{"formula": "SnPtS4", "sg": "P3m1", "xc": "r2SCAN", "electron effective mass [m_0]": 0.54}